PET-OMat-S (machine-learned potential) run on tetragonal Zr3B2 (P4/mbm, no. 127) finished: incompressibility = 136 GPa